formula; symmetry; theory; lattice constant a [Å]; lattice constant c [Å]; density [g/cm³]; mean distance to the nearest neighbour [Å]; shortest distance from F to its first shell of neighbours [Å]; longest distance from F to its first shell of neighbours [Å]
Ca3PbF8; P4/mmm; DFT-PBE; 3.967; 11.39; 4.444; 2.419; 2.406; 2.805